Calculated properties

According to DFT-r2SCAN, BaZn₆Ga₁₂ [R3̄m] has an electric field gradient Vzz at Ba of -6.72 ×10²¹ V/m², an asymmetry parameter η of the Ba EFG tensor of 0.00, an abs(CQ) for Ba of 38.3 MHz, a highest ν_NQR(Ba) of 19.2 MHz, an electric field gradient Vzz at Zn of -2.38 ×10²¹ V/m² and an asymmetry parameter η of the Zn EFG tensor of 0.85.